Ge(111), with one H on each top Ge atom, etch step (*Ge)GeBr3 + Br2(g) → *GeBr + GeBr4(g) (Br2 breaking the last Ge-Ge back bond), 1.25 nm² cell / r2SCAN+rVV10 / Ge–Br distance of the newly created bond at the product geometry 2.35 Å
rutile MgF2 (P42/mnm), Br on F's site / HSE06 / nearest-neighbor Br-F distance (charge state +4) 1.82 Å / off-center displacement of Br (charge state +4) 1.39 Å / nearest-neighbor Br-F distance (charge state +3) 1.81 Å / off-center displacement of Br (charge state +3) 2.12 Å / nearest-neighbor Br-F distance (charge state +2) 1.87 Å / off-center displacement of Br (charge state +2) 2.11 Å
an extra Ti atom in amorphous In2O3, Fermi level at mid-gap / PBEsol on r2SCAN geometries (remark: not checked against measurements; a learned potential made the glass; the cell was lower at charge +3, which isn't counted) / energetically favoured charge state 4 e
zircon-type ZrSiO4, pair made of a vacant zirconium site and a phosphorus substitutional on silicon, charge 0, spin 1/2, about C1 symmetry, nucleus: O with 1 Si at 1.63 Å and 2 Zr at 2.13 to 2.33 Å, 2.76 Å from the atom with the most spin / HSE06 (remark: this charge is never the stable one; the sign means little, as η is near 1) / eQV_zz/h at the ¹⁷O nucleus 2.81 MHz / asymmetry parameter η 0.92
dissociation of adsorbed BHOC(CF3)(CHC(CF3)(O)) into adsorbed BOC(CF3)(CHC(CF3)(O)) and an adsorbed H atom on the (100) surface of Ir / rev-vdW-DF2 (remark: the saddle is mainly another motion than the bond's breaking) / length of the breaking B-H bond in the transition state 1.24 Å / rigid-slab imaginary frequency at the first-order saddle point, given as a positive number 410 cm^-1 / net Bader charge of the adsorbate at the transition state -0.61 e / zero-point energy correction to the forward activation energy -0.06 eV
substitutional P on a Ti site at the C54 TiSi2(001)/Ta-terminated WC-type TaN(0001) coincidence interface, Ti-site substitution at 1.8 Å from the interface plane, 1.38 nm² of interface per solute atom, supercell of 7:19 surface unit cells, rotated 4.2°, strain on TaN -1.2% and -1.8%, cell setting with a shortest and c longest / r2SCAN (remark: not checked against measurements; an idealized interface, with no sites tried inside the TaN; the host has moments that may be an artifact) / impurity segregation energy with respect to a substitutional lattice site in bulk TiSi2 (negative if bound) -3.64 eV
amorphous Al2O3 on amorphous InGaZn4O7, added N atom (bonded to 3 Al at 1.85 to 1.91 Å and 1 Zn at 2.04 Å; 2.4 Å into the amorphous Al2O3 from the interface) at an O vacancy with 2 N in place of 2 O beside it (charge 0; 1.3 Å into the amorphous Al2O3 from the interface) in a stack / r2SCAN ΔSCF on HSE06 geometries (remark: atoms' shifts narrowly missed their lab check; one small model of the interface; includes a wider rearrangement of the stack; atoms move off their sites) / core-level N 1s binding energy (on a scale that puts the mean O 1s line of the amorphous Al2O3 at 531 eV, calibrated to one measured line of each element) 395.47 eV
Zn-Ti co-doped wurtzite Al0.67Sc0.33N with 2.08% Zn and 2.08% Ti on the cation sites, zero stress, single Al30Sc16TiZnN48 SQS, lowest-energy unconstrained switching path found, 48 f.u. reversed / r2SCAN+rVV10 (remark: not checked against measurements) / ferroelectric switching barrier 63.4 meV per formula unit